Calculated properties

Compound, Case, Method, Result
gaseous Ni(CO)3(PMe3), -, PBE0-D3(BJ), "Ni-C internuclear separation (center-ligand) 1.780 Å; Ni-P internuclear separation (center-ligand) 2.198 Å; partial charge on the central Ni from IAO population analysis 0.60 e; q_Bader(Ni), central atom 0.35 e"
gaseous Ni(CO)3(OH2)⁺, "doublet, cation of: aquatricarbonylnickel", ωB97X-D3(BJ), centre-to-ligand Ni–C distance 1.963 Å; centre-to-ligand Ni–O distance 2.077 Å; smallest C–Ni–C valence angle 100 deg; largest carbon–nickel–carbon bond angle 126 deg; smallest carbon–nickel–oxygen angle 99 deg; widest C–Ni–O angle 137 deg
reactant complex of the gas-phase ligand exchange NiCp2 + AlCl3 → NiCpCl + AlCpCl2, triplet spin state, ωB97X-D3(BJ), r(Ni–C) of the scissile bond 2.20 Å; Ni-C MBO (bond broken on reaction) 1.48; r(Al–Cl) of the scissile bond 2.12 Å; Al-Cl MBO (bond broken on reaction) 1.11; d(Ni–Cl) for the bond formed by the reaction 3.60 Å; MBO(Ni–Cl) for the bond formed during the reaction 0.02
transition state of the gas-phase ligand exchange Ni(CH2CHCH2)Cp + SiH2Cl2 → NiCpCl + SiH2ClCH2CHCH2, triplet PES, ωB97X-D3(BJ), r_Ni–C (breaking bond) 2.05 Å; Mayer bond order (MBO) of the Ni–C bond being broken 0.89; r_Si–Cl (breaking bond) 2.07 Å; Mayer bond order (MBO) of the Si–Cl bond being broken 1.07; forming Ni–Cl bond length 2.96 Å; Mayer bond index for the forming Ni-Cl bond 0.11
gas-phase protolysis Ni(CH2CHCH2)Cp + HI → NiCpI + CH3CHCH2, -, ωB97X-D3(BJ), distance between the Ni and C atoms of the reacting bond in the first reactant 1.94 Å; Ni–C Mayer bond order in the first reactant (reacting bond) 1.96; q_Hirshfeld(Ni) in the first reactant 0.10 e; R_H–I (reacting bond in reactant 2) 1.61 Å; Mayer's bond order for the reacting hydrogen-iodine bond in the second-listed reactant 0.99
intermediate of the gas-phase ligand exchange Ni(CH2CHCH2)Cp + AlI3 → NiCpI + Al(CH2CHCH2)I2, "on the singlet surface, new bonds made with the old ones still present", ωB97X-D3(BJ), r(Ni–C) of the scissile bond 2.05 Å; Ni-C MBO (bond broken on reaction) 1.11; r(Al–I) of the scissile bond 2.60 Å; Al-I MBO (bond broken on reaction) 0.66; d(Ni–I) for the bond formed by the reaction 2.50 Å; MBO(Ni–I) for the bond formed during the reaction 0.74
transition state of the gas-phase protolysis Ni(CH2CHCH2)Cp + HCl → NiCpCl + CH3CHCH2, singlet pathway, ωB97X-D3(BJ), r_Ni–C (breaking bond) 1.93 Å; Mayer bond order (MBO) of the Ni–C bond being broken 1.63; r_H–Cl (breaking bond) 1.83 Å; Mayer bond order (MBO) of the H–Cl bond being broken 0.35; forming Ni–Cl bond length 3.02 Å; Mayer bond index for the forming Ni-Cl bond 0.17
gas-phase silylation Ni(CH2CHCH2)Cp + Si2H6 → Ni(SiH3)Cp + SiH3CH2CHCH2, -, ωB97X-D3(BJ), "distance between the Ni and C atoms of the reacting bond in the first reactant 1.94 Å; Ni–C Mayer bond order in the first reactant (reacting bond) 1.96; q_Hirshfeld(Ni) in the first reactant 0.10 e; length of the reacting Si–Si bond in the second reactant 2.33 Å; Si-Si Mayer bond order (reacting bond, second reactant) 0.95; net atomic charge of the reacting Si in reactant 2 by Hirshfeld partitioning 0.2 e"